Calculated properties

[optPBE-vdW] Hg2MgSTeSe (No. 1) (remark: doubtful: it includes the strain energy of another functional's geometry): energy of mixing from MgHg2STe2 and MgHg2SSe2 in the Cm structure = -8.962 meV/atom